DFT results

reaction RhCp(CO)2(g) + 3/2 SiH2Cl2(g) → RhSi(s) + CpH(g) + 1/2 SiCl2(g) + 2 CO(g) + 2 HCl(g)
functional: optB88-vdW//rev-vdW-DF2
remark: this method missed its lab check, putting depositions too far uphill
electronic reaction energy: 1.98 eV
reaction free energy with each gas at 1 bar (200 °C): -0.06 eV
reaction free energy with each gas at 1 bar (300 °C): -0.45 eV
reaction free energy with each gas at 1 bar (400 °C): -0.85 eV

the gas-phase reaction Hf2F8 → 2 HfF4
functional: rev-vdW-DF2//PBE0-D3(BJ)
remark: not checked against measurements
dissociation enthalpy at 298 K: 74.5 kJ/mol

one gallium atom incorporated on the cobalt sublattice of CoSi2 at 0.7 Å below the silicon-terminated (111) face, structural relaxation displaces gallium from the site
functional: rev-vdW-DF2
remark: this method missed its lab check on pure metals; the thin clean slab is slightly more stable with its upper planes slid
substitution energy (Ga taken from gaseous GaH3 minus 3/2 H2, Co returned to ferromagnetic solid Co): -0.50 eV
segregation energy (from the like site 3.8 Å deep, negative if this site is favored): -1.31 eV

one adsorbed Al atom at an A-type step (square, {100}-like step face) on Al(111)
functional: transition-state theory on RPBE with r2SCAN+rVV10's prefactor
remark: the same calculation in r2SCAN+rVV10 missed its lab check on barriers; only a scale, as the barrier is under 3 kT
rate per path of hopping on the terrace (25 °C): 1e+12 s⁻¹
rate per path of hopping on the terrace (100 °C): 1.2e+12 s⁻¹
rate per path of hopping on the terrace (250 °C): 1.5e+12 s⁻¹
rate per path of hopping on the terrace (400 °C): 1.7e+12 s⁻¹

gas-phase DEA reaction SiFBr2I + e⁻ → SiFBrI + Br⁻
functional: CCSD(T)//ωB97X-D3(BJ)
remark: not checked against measurements
thermochemical threshold energy at 0 K: 0.59 eV

SiC (P63mc), Bi on Si's site at the double Shockley stacking fault (6,2) on (0001), 4H polytype, Zhdanov numbers counted towards the Si face, charge +1, relative to its hexagonal site in the bulk on the polar fault's lower-energy side
functional: HSE06 on r2SCAN geometries (VASP)
remark: not checked against measurements; uncertain by about 0.01 eV from the potential step across the fault
site energy (0.9 Å from the fault's middle towards the anion face, in cubic stacking): 0.131 eV
site energy (1.6 Å from the fault's middle towards the cation face, in cubic stacking): 0.198 eV
site energy (3.5 Å from the fault's middle towards the anion face, in cubic stacking): 0.062 eV

ordered Hf0.5Zr0.5O2 (Pc), Fe substitutional on Hf, polar orthorhombic phase, Hf and Zr in alternate (001) planes, charge -1, spin 5/2, about C1 symmetry, nucleus: Zr with 7 O at 2.02 to 2.29 Å, 3.59 Å from the atom with the most spin
functional: r2SCAN on HSE06 geometries
remark: not checked against measurements; the sign means little, as η is near 1
quadrupole coupling eQVzz/h of ⁹¹Zr: 21.1 MHz

Ge2LaLi (Pnma), r2SCAN-relaxed structure, b < a < c
functional: r²SCAN
ballistic conductance per area (across the (001) plane): 0.124 ×10¹⁵ S/m²
ballistic conductance per area (across the (100) plane): 0.137 ×10¹⁵ S/m²
ballistic conductance per area (across the (010) plane): 0.212 ×10¹⁵ S/m²
ballistic conductance per area (across the (110) plane): 0.202 ×10¹⁵ S/m²
ballistic conductance per area (across the (101) plane): 0.133 ×10¹⁵ S/m²
ballistic conductance per area (across the (011) plane): 0.204 ×10¹⁵ S/m²

H_i defect in amorphous In-Ga oxide, cation ratio In:Ga = 1:1
functional: HSE06
remark: a learned potential made the glass; not checked against measurements; the RPA puts such levels lower in energy; some of its traps are shallow in r2SCAN, and may ionise in a larger cell
standard deviation over sites of the transition level (+1/-1): 0.17 eV
standard deviation over sites of the transition level (+1/-1, after any downhill hop at each charge): 0.16 eV

fluorosilicate glass (SiOF) with 7% F (modelled as Si36F8O68), one Ne atom
functional: r2SCAN on r2SCAN+rVV10 geometries
remark: not checked against measurements; the glass is a bond-switching model; in some cells the top is approximate, as no saddle converged
barrier to permeation (highest point of the easiest path through the glass, relative to the free gas, median over 5 cells): 0.26 eV
barrier to diffusion (highest point of the easiest path through the glass, relative to the lowest site, median over 5 cells): 0.33 eV

monoclinic O2Zr (P21/c), Sb substitutional on Zr, charge 0, spin 1/2, about C1 symmetry, nucleus: Zr with 7 O at 2.05 to 2.28 Å, 3.89 Å from the atom with the most spin
functional: r2SCAN on HSE06 geometries
remark: this charge is never the stable one; the isotropic part lacks core polarization; in a test radical the isotropic part was over 25% off the all-electron value
axial ⁹¹Zr hyperfine coupling b (A∥ = a + 2b): -1.34 MHz

the fourth transition state in the aqueous cleavage of the Si-N bond of Si(NH2)3-N(SiH3)2 (a cluster model of silicon nitride) by acid hydrolysis with H3O⁺, 3 further explicit waters, etchant at 1 mol/L, associative path; at this point: H transfer
functional: ωB97M-V/SMD//B3LYP-D4
Si-N Wiberg bond order (bond to the leaving group): 0.49
intrinsic atomic orbital charge on the central Si: 1.72 e
intrinsic atomic orbital charge on the leaving N: -1.15 e

Sb2Ti (I4/mcm), r2SCAN-relaxed structure
functional: LAK
mean Fermi velocity: 3.90 ×10⁵ m/s

the gas-phase dissociation TeH(vinyl) → Te(vinyl) + H
functional: PBE0-D3(BJ)//ωB97X-D3(BJ)
remark: not checked against measurements
bond dissociation energy at 0 K: 2.58 eV

gas-phase bond cleavage in OsO2F⁻ yielding OsO2 + F⁻
functional: ωB97M-V//ωB97X-D3(BJ)
remark: not checked against measurements
dissociation energy at 0 K: 4.32 eV

fluorine-on-oxygen substitutional defect in InGaZnO4 (amorphous, 3 K/ps cooling), charge -1, as a fluoride ion, with two electrons trapped near it, with F bonded to In at 2.16 Å, In at 2.19 Å, In at 2.47 Å
functional: r²SCAN
remark: a learned potential made the glass; in a larger cell the conduction band may take its electrons
highest harmonic wavenumber of the defect's atoms, with the host held: 379 cm-1
Bader charge of that F: -0.81 e

cubic In2O3, Cr substitutional on In, ground-state structure at each charge state q
functional: HSE06
remark: the supercell may bias an open shell's anisotropy; not checked against measurements
slope of the formation energy with tensile biaxial strain in the (001) plane (charge 0): 92 meV/%
slope of the formation energy with tensile strain under uniaxial stress along [110] (charge 0, minimum over orientations): 26 meV/%
slope of the formation energy with tensile strain under uniaxial stress along [110] (charge 0, maximum over orientations): 36 meV/%

the gas-phase ion-pair formation e⁻ + SiH3Cl → SiH3⁺ + Cl⁻ + e⁻
functional: r2SCAN-D4//ωB97X-D3(BJ)
remark: not checked against measurements
thermochemical threshold energy at 0 K: 9.29 eV

nitrided SiO2 on the polar faces of 4H-SiC, interstitial H (charge +1; 4.5 Å into the 4H-SiC from the interface at the Si face (0001) of 4H-SiC; nearest its centre are H at 0.0 Å, C at 1.1 Å and Si at 1.8 Å) in a stack
functional: PBEsol on HSE06 geometries
remark: atoms' shifts narrowly missed their lab check; one small model of the interface
initial-state C 1s binding-energy shift caused by the defect (one atom 3.3 Å from the defect's centre): 0.43 eV
initial-state C 1s binding-energy shift caused by the defect (one atom 3.4 Å from the defect's centre): 0.41 eV
initial-state Si 2p binding-energy shift caused by the defect (one atom 3.4 Å from the defect's centre): 0.39 eV

thermal ALD of Mo3Si on Si-terminated Mo3Si(110) using Mo(N(CH3)2)4 followed by SiH3N(CH3)2, doses: 10 Pa for 2 s then 100 Pa for 10 s, with 5 s purges
functional: a mean-field microkinetic model on RPBE//rev-vdW-DF2 (worse than guessing on published processes)
remark: this model missed its lab check; growth from the precursor alone may be false; the model has no sink for the precursor's carbon, so any that stays limits growth; saturation is unsure, as dense layers rebuild the surface; no growth of Mo3Si; that may be false, as this functional puts deposition too far uphill
net Mo growth per cycle (400 °C): 0.00 atoms/nm²
net Si growth per cycle (400 °C): 0.00 atoms/nm²

non-crystalline In–Ga–Zn oxide with [In]:[Ga]:[Zn] = 1:3:6, O atom (neighbours Ga at 1.84 Å (which has 4 O), Ga at 1.96 Å (3 O), Zn at 2.08 Å (4 O), Zn at 2.14 Å (5 O); 3.02 Å from the defect) at an O vacancy holding two H (charge 0; as two H on metals; the missing O was bonded to 1 Ga and 3 Zn; nearest metals Zn at 2.0 Å, Zn at 2.1 Å, Ga at 2.6 Å, Zn at 2.8 Å and Zn at 3.3 Å)
functional: r²SCAN
remark: not checked against measurements; a learned potential made the glass; with the core hole its sign may differ
initial-state O 1s binding-energy shift (relative to its element's mean in the defect-free film): 0.59 eV
initial-state O 1s binding-energy shift (relative to the same atom without the defect): 0.86 eV

(111) surface of silicon with one H atop every top-layer Si atom, etch step (*Si)SiH3 + HF(g) → *SiH + SiH3F(g) (HF breaking the last Si-Si back bond), cell area 1.15 nm²
functional: transition-state theory on r2SCAN+rVV10
remark: this method missed its lab check on barriers
log10 of the rate of crossing the barrier in s⁻¹ (from the gas at 1 Torr, per free site, 25 °C): -17.9
log10 of the rate of crossing the barrier in s⁻¹ (from the gas at 1 Torr, per free site, 250 °C): -9.1
log10 of the rate of crossing the barrier in s⁻¹ (from the gas at 1 Torr, per free site, 600 °C): -4.3
log10 of the rate constant of crossing the barrier in s⁻¹ (from the adsorbed state, 25 °C): -11.3

Cl substituting for Si at the (011) twin boundary in C54 TiSi2, substituting for Si 1.1 Å from the boundary plane, one solute atom per 1.13 nm², with a the shortest axis and c the longest
functional: r²SCAN
remark: not checked against measurements
segregation energy from a substitutional site in bulk TiSi2 (negative if bound): 0.34 eV

intermediate in the aqueous cleavage of the Si-C bond of Si(CH2SiH3)(OH)2-CH2SiH3 (a cluster model of SiC or SiCO) by OH⁻, 3 further explicit waters, etchant at 1 mol/L, associative path; at this point: adduct
functional: B3LYP-D4/C-PCM
Si-C distance (bond to the leaving group): 1.894 Å

step BF* + H* → HF* + B* on the (0001) facet of Ru
functional: RPBE//rev-vdW-DF2
activation barrier from the separately adsorbed reactants: 2.47 eV

formation of [TiCl3(H2O)3]⁺ from [TiCl2(H2O)4]²⁺ and Cl⁻ in water with loss of H2O
functional: PBE0-D3(BJ)/SMD//B3LYP-D4 with 12 explicit outer waters
remark: the same calculation in ωB97M-V/SMD missed its lab check; the method's mean absolute error on like measurements is 2.2 log units
log10 of the binding constant at 25 °C: 1.5

a-SiO2 (4.1 OH/nm²), band of the umbrella of CH3 bonded to N (3 modes per cell) at the reacting site after the step O-H* + Hf(NEtMe)4 → O-Hf(NEtMe)3* + HNEtMe, simulation cell of 1.5 nm²
functional: r2SCAN+rVV10
remark: such values missed their lab check in r2SCAN+rVV10; one small patch, and a learned potential made the glass; the product may have lower forms
harmonic wavenumber (intensity-weighted mean): 1442 cm-1

MoCl4 (P-31m)
functional: rev-vdW-DF2
remark: not checked against measurements; has imaginary modes; open d shells are described poorly without a U
harmonic free energy of formation at 200 °C (from solid Mo and Cl2 gas at 1 bar): -0.669 eV/atom
harmonic free energy of formation at 300 °C (from solid Mo and Cl2 gas at 1 bar): -0.606 eV/atom
harmonic free energy of formation at 400 °C (from solid Mo and Cl2 gas at 1 bar): -0.543 eV/atom

gaseous SnMe3(OSiH3), name: trimethyl(siloxo)tin
functional: ωB97M-V//ωB97X-D3(BJ)
remark: not checked against measurements; the ion is at best metastable
anion vertical detachment energy: 1.73 eV

Al(CH3) adsorbed on Ni(111)
functional: optB88-vdW//rev-vdW-DF2
remark: the same calculation in rev-vdW-DF2 missed its lab check
formation energy (against Al(s), CH4(g) and H2(g)): -1.07 eV

the gas-phase reaction SiF3N(CH3)2 → SiF3NCH3 + CH3
functional: a collision-limit estimate on ωB97M-V//PBE0-D3(BJ) with Lindemann falloff
remark: not checked against measurements
log10 of an upper bound on the rate constant in s⁻¹ (300 °C, in 100 Pa of N2): -14.4

strontium-doped TiO2 anatase (1 Sr in place of titanium and 1 vacant oxygen site in 12 formula units), most stable of the configurations tested, unstressed, P1 space group, axes in the ideal anatase setting with a ≤ b
functional: PBEsol
remark: the same calculation in r2SCAN+rVV10 missed its lab check; the anatase cell is partly reconstructed
soft-mode frequency along a: 222 cm-1
soft-mode frequency along b: 61 cm-1
soft-mode frequency along c: 246 cm-1
soft-mode share of the ionic permittivity along a: 0.10
soft-mode share of the ionic permittivity along b: 0.11
soft-mode share of the ionic permittivity along c: 0.11